DFT results

Al2 In1 N4 Y1 (space group I4̄), neutral indium vacancy, 40-site supercell | DFT (LDA) | net spin moment of the cell: 2.999 μB | largest spin moment on one atom: 0.354 μB